With rev-vdW-DF2, we obtain for the band of the wag of SbH2 bonded to Si (one mode per cell) at the reacting site after the step SbH3(g) → SbH2* + H* (at the two atoms of one dimer (bare Si and bare Si)) on clean (2 × 1) Si(001) surface (cell covering 2.4 square nanometres) (remark: the product may have lower forms) a harmonic wavenumber of 492 cm-1.

Calculations on the band of the Si-O stretch of OH bonded to Si (mixed with the motion of the slab's own bonds; the higher in wavenumber of 2 such; one mode per cell) at the reacting site after the step O-H* + MoOCl4 → O-MoOCl3* + HCl on α-cristobalite SiO2(101) with 4.9 single silanols per nm² (1.6 nm² cell) with r2SCAN+rVV10 (remark: such values missed their lab check in r2SCAN+rVV10; the product may have lower forms) yield a harmonic wavenumber of 974 cm-1.